First-principles data

According to DFT-r2SCAN, FLuO$_{3}$Se(010) [P2$_{1}$/m] (6.9 Å slab) has an ionization potential of 6.95 eV.